First-principles data

Compound & System & Theory & Interatomic distance R(Sc-Si) of the newly created bond in the first product [Å] & Mayer bond order of the new Sc-Si bond in the first product & First product's Hirshfeld charge on scandium [e] & Newly formed H–C bond distance in product 2 [Å] & BO_Mayer(H–C) of the new bond in product 2 \\
\hline
gas-phase silylation Sc(Me-amd)Cp2 + SiH4 → Sc(Me-amd)(SiH3)Cp + CpH & Me-amd: N,N'-dimethylacetamidinate & ωB97X-D3(BJ) & 2.71 & 0.84 & 0.43 & 1.11 & 0.92 \\